* 4H-silicon carbide in No. 186, Cd-on-Si substitution (Cd$_\text{Si}$), 4H polytype, charge -1, spin 1/2, on the hexagonal site of Si, about C1 symmetry, nucleus: Cd with 4 C at 2.13 to 2.22 Å, part of the defect, 2.22 Å from the atom with the most spin: DD-PBE0 on HSE06 geometries (remark: the isotropic part lacks core polarization) isotropic ¹¹¹Cd hyperfine coupling a 236 MHz, axial ¹¹¹Cd hyperfine coupling b (A∥ = a + 2b) -75.3 MHz
* zinc-blende indium phosphide in No. 216, Cd-C pair (Cd$_\text{In}$–C$_\text{P}$), charge -1, spin 1/2, about C3v symmetry, nucleus: Cd with 3 P at 2.56 Å and 1 C at 2.67 Å, part of the defect, 2.67 Å from the atom with the most spin: r2SCAN on HSE06 geometries (remark: the isotropic part lacks core polarization) isotropic ¹¹¹Cd hyperfine coupling a 174 MHz, axial ¹¹¹Cd hyperfine coupling b (A∥ = a + 2b) -34.1 MHz
* C in Fd-3m, Cd on C's site, charge +1, spin 3/2, about Td symmetry, nucleus: Cd with 12 C at 1.92 to 2.58 Å, part of the defect, 1.92 Å from the atom with the most spin: PBEsol on HSE06 geometries (remark: the isotropic part lacks core polarization) isotropic ¹¹¹Cd hyperfine coupling a 199 MHz, axial ¹¹¹Cd hyperfine coupling b (A∥ = a + 2b) 0.00 MHz
* wurtzite gallium nitride in No. 186, Cd-Ca pair (Cd$_\text{Ga}$–Ca$_\text{Ga}$), charge +1, spin 3/2, about C1 symmetry, nucleus: Cd with 4 N at 2.12 to 2.17 Å, part of the defect, 4.01 Å from the atom with the most spin: HSE06 (remark: a state with opposed spins is lower; the ground state is unsure; the isotropic part lacks core polarization) isotropic ¹¹¹Cd hyperfine coupling a 263 MHz, axial ¹¹¹Cd hyperfine coupling b (A∥ = a + 2b) -10.4 MHz